Formula & Symmetry & System & Functional & Remark & Result & lab value \\
\hline
ZnLa$_2$Ca & P4mm & - & DFT (r2SCAN) & - & formation energy -0.1 eV/atom & - \\
SrHN & Pnma & - & DFT (r2SCAN) & - & static dielectric constant 34 & - \\
wurtzite ZnO & P63mc & - & DFT (PBEsol) & - & density 5.731 g/cm³; mean distance to the nearest neighbour 1.970 Å; lattice constant a 3.231 Å; lattice constant c 5.216 Å; mean distance from the Zn site to its 4 nearest neighbours 1.971 Å & density 5.66 g/cm³ (300 K), a = 3.249, c = 5.206 Å \\
NbIr2 & I41/amd & - & DFT (PBEsol) & - & density of states within about 0.4 eV of the Fermi level 1.179 states/eV per atom; highest zone-centre vibration of the computed cell 293.0 cm⁻¹ & - \\
AlB$_3$P$_2$As$_2$ & Cmm2 & - & hybrid DFT (HSE06) & - & volume 15 Å³/atom & - \\
SrPbBr4 & P4/mmm & - & AM05 & - & volume 33 Å³/atom & - \\
TaScP$_2$ & P4/mmm & on the lattice of ScZrP2 & rev-vdW-DF2 & - & density of states within about 0.2 eV of the Fermi level 0.565 states/eV per atom; mean Fermi velocity 6.140 10⁵ m/s & - \\
Zn4OTeS2 & P-42m & - & DFT (PBEsol) & - & formation energy -0.7 eV/atom & - \\
SnPtSeS$_2$ & C2/m & -2.25% biaxial strain in the (010) plane, other dimensions held & DFT (LDA) & doubtful: the step to a band edge, which was taken from another method's bands, may not hold here & calculated band gap 0.9 eV & - \\
Cu$_2$Ti$_3$Hf & P4mm & - & DFT (LDA) & - & formation energy -0.1 eV/atom & - \\
AuSr$_2$O$_2$I & R-3m & - & vdW-DF2 & - & formation energy -2.3 eV/atom & - \\
IrRuZrSc & F-43m & - & DFT (PBEsol) & - & resistivity at 300 K 12 μΩ cm & - \\
Ga$_2$AuTi & P4/mmm & - & DFT (PBEsol) & - & elastic constant C13 99.03 GPa; elastic constant C33 197.3 GPa; elastic constant C44 57.56 GPa; Poisson's ratio (Hill average) 0.323; longitudinal speed of sound in a polycrystal 4.482 km/s; transverse speed of sound in a polycrystal 2.292 km/s & - \\
CrB-type scandium monosilicide & - & at 5 GPa & DFT (PBEsol) & - & calculated band gap 0.0 eV & ScSi (Cmcm) at ambient pressure: band gap 0 eV (metallic, no gap) \\
K2PtCl6-type potassium hexahydridosilicate & - & - & B3LYP & - & calculated smallest direct gap 4.216 eV & - \\
AlGa$_3$N$_4$ & P3m1 & +2.4% biaxial strain in the (0001) plane & WC & - & calculated band gap 2.0 eV & Al0.25Ga0.75N (alloy): optical gap 4.2 eV (film, nanostructure, 10 K, approximate absorption edge, waveguide layer in GaN quantum dot heterostructure, photoluminescence excitation) \\
ZrGe & Cmcm & +1.5% biaxial strain in the (001) plane & DFT (PBEsol) & without LO-TO splitting & highest zone-center phonon 249 cm-1 & - \\
NiTiSi$_4$ & P4/mmm & -0.8% biaxial strain in the (100) plane & DFT (r2SCAN) & - & density of states within about 0.2 eV of the Fermi level 0.351 states/eV per atom; Drude plasma energy (mean over directions) 3.956 eV; resistivity times mean free path, ρλ (mean over directions) 16.22 10⁻¹⁶ Ω m²; energy relative to the unstrained cell 1.893 meV/atom; mean in-plane stress, positive in tension -2.541 GPa & - \\
GaNi$_4$Nb & C2/m & -1% biaxial strain in the (010) plane & DFT (r2SCAN) & - & lowest optical phonon at the zone centre (negative if imaginary) 122.2 cm⁻¹ & - \\
Zn2Si & Fm-3m & -1% biaxial strain in the (001) plane & HSE12s & - & volume 17 Å³/atom & - \\
CaMg5As4 & P-3m1 & - & DFT (PBEsol) & doubtful & static dielectric constant 19 & - \\
Bi$_5$ZnBa$_4$ & C2/m & - & hybrid DFT (HSE06) & doubtful: the cell and its end members may not have kept one structure & energy of mixing from Ba2Zn3 and Ba2Bi3 in the Immm structure -43.95 meV/atom & - \\
PbSiO$_4$ & I-4 & - & HSE12 & - & calculated smallest direct gap 4.591 eV & - \\
HgCdS$_2$ & Pmc2$_1$ & - & PET-OMAD-S (machine-learned potential) & - & formation energy -0.4 eV/atom & - \\
Ti2ZrVGe2 & P-4m2 & -0.5% biaxial strain in the (001) plane & DFT (r2SCAN) & - & lowest optical phonon at the zone centre (negative if imaginary) 112.9 cm⁻¹ & - \\
PtW & Pmma & on the lattice of VPt & hybrid DFT (HSE06) & doubtful: the average over energy may be far from the value at the Fermi level itself, and can even change the other way & density of states within about 0.2 eV of the Fermi level 0.367 states/eV per atom & - \\
GaIn$_2$Cd$_3$As$_3$S$_3$ & Cm & - & MACE-MPA-0 (machine-learned potential) & without LO-TO splitting & highest zone-center phonon 266 cm-1 & - \\
BiSb3Te6 & Cm & - & HSE06+D3(BJ) & - & volume 32 Å³/atom & - \\
L12 Ni3Co & Pm-3m & +2.4% biaxial strain in the (001) plane & DFT (LDA) & - & magnetic moment 0.9 μB/atom & unstrained Ni3Co (Fm-3m): saturation moment per atom 0.9 μB (extrapolated to 0 K and infinite field, magnetic induction) \\
K$_2$GeSnBi$_2$ & P3m1 & - & PET-MAD-S 1.6 (machine-learned potential) & - & formation energy -0.3 eV/atom & - \\
Al$_3$Ga$_4$P$_3$Sb$_4$ & R3m & +6.75% shear strain between [0001] and [1-100] & DFT (r2SCAN) & - & mean distance to the nearest neighbour 2.463 Å; shortest distance from Al to its first shell of neighbours 2.366 Å; longest distance from Al to its first shell of neighbours 2.674 Å & - \\
HgAs$_2$ & Pna2$_1$ & - & PET-OMat-S (machine-learned potential) & - & shear modulus (Hill average) 16.45 GPa; Young's modulus (Hill average) 42.96 GPa; highest zone-centre vibration of the computed cell 240.9 cm⁻¹; Poisson's ratio (Hill average) 0.306; longitudinal speed of sound in a polycrystal 2.972 km/s; transverse speed of sound in a polycrystal 1.571 km/s & - \\